First-principles data

DFT (PBEsol) run on AgCrTiS4 [P2] (remark: doubtful: the moment doesn't fit the electron count, so bands are partly filled on this k-mesh) finished: calculated energy separation between the highest filled and lowest empty states = 0.000 eV
BEEF-vdW run on Ta5Ru6Ni [Immm] (remark: doubtful: it includes the strain energy of another functional's geometry) finished: enthalpy of formation = -0.32 eV atom⁻¹
SevenNet-0 (machine-learned potential) run on La2YSc [R3m] (remark: without LO-TO splitting) finished: highest Γ-point phonon frequency = 87 1/cm
r2SCAN meta-GGA run on Pb5S2Se2Te [Cm], neutral Li interstitial, 30-atom cell finished: maximum atomic displacement in the host lattice = 0.297 Å
HSE06 hybrid DFT run on MoCoNi2Si5 [Imm2] finished: calculated electronic band gap = 0.00 eV
DFT (PBEsol) run on scandium monoxide (ScO) [R-3m], (10-10) facet, 9.5 Å film finished: surface energy γ = 1.28 J m⁻²
MACE-MPA-0 (machine-learned potential) run on BaLa2O4 [Fd-3m], point defect Nd_La, 1 in 8 finished: substitution energy E_sub = 0.27 eV
DFT (PBEsol) run on K2PtH4(100) [P42/mnm], 8.3 Å film finished: E_vac − E_VBM = 4.85 eV
DFT (PBEsol) run on Ti6CSb2 [Fm-3m] finished: νH = 0.407
DFT-LDA run on Mg7Sc [I4/mmm], neutral point defect V_Sc, 72-atom cell, Mg-rich (remark: doubtful: it includes the strain energy of another functional's geometry) finished: defect formation enthalpy ΔHf = 1.20 eV
r2SCAN0 run on Sr3Ta2O8 [R-3m] finished: calculated maximum gap around the Fermi energy = 6.864 eV, calculated energy separation between the highest filled and lowest empty states = 6.864 eV
DFT (PBEsol) run on ErAu4 [I4/m] finished: density of electronic states g(E) within roughly 0.2 eV on either side of the Fermi level = 1.643 states/eV per atom, spin polarization ratio near the Fermi energy = -81.64 %, maximum site-projected spin moment = 2.579 μ_B
SevenNet-l3i5 (machine-learned potential) run on Y5Ge3 [P63/mcm], point defect Al_Ge, 1 in 12 finished: substitution energy E_sub = 1.30 eV
SOGGA run on HfMoO4 [I41/amd], point defect Bi_Mo, 1 in 4 (remark: doubtful: it includes the strain energy of another functional's geometry) finished: substitution energy E_sub = 1.54 eV
HISS run on HfZr4MoN6 [P3m1], point defect Pb_Zr (site 1 of 4), 1 in 16 finished: density of electronic states g(E) within roughly 0.4 eV on either side of the Fermi level = 0.235 states/eV per atom
mBEEF run on Ba2Au4Zn3Ga [P-4m2], neutral point defect V_Zn (4-fold site), 30-atom cell finished: density of electronic states g(E) within roughly 0.4 eV on either side of the Fermi level = 0.463 states/eV per atom
WC run on Fe13Si2(001) [C2/m], 14.0 Å film (remark: doubtful: it includes the strain energy of another functional's geometry) finished: surface energy γ = 3.26 J m⁻²
HSE06 hybrid DFT run on Mg6RhAg2(10-10) [P-3m1], 8.0 Å film finished: work function = 3.72 eV
DFT (PBEsol) run on ZrNbTa2Ge2 [P4mm] finished: density of electronic states g(E) within roughly 0.4 eV on either side of the Fermi level = 0.464 states/eV per atom
r2SCAN+rVV10 run on CaTlI3 [P21/m], 2D sheet, 3 layers finished: mean NN distance = 3.156 Å, thickness t measured between outermost atomic centres = 18.36 Å, mean spacing of neighbouring layers = 7.074 Å
TM run on V2CS [R-3m], point defect I_S, 1 in 7 (remark: doubtful: it includes the strain energy of another functional's geometry) finished: substitution energy E_sub = 3.07 eV
HSE06 hybrid DFT run on HgZnC4N4S4 [P1], P substituting for S, 1 in 8 finished: calculated energy separation between the highest filled and lowest empty states = 1.929 eV, total spin moment per cell = 1 μ_B, maximum site-projected spin moment = 0.366 μ_B
r2SCAN meta-GGA run on Pd3Sn [I4/mmm] finished: density of electronic states g(E) within roughly 0.2 eV on either side of the Fermi level = 0.326 states/eV per atom, Fermi-surface average of vF = 8.501 10⁵ m/s
MS0 run on W3S5Te [Cm] (remark: doubtful: it includes the strain energy of another functional's geometry) finished: enthalpy of formation = -0.63 eV atom⁻¹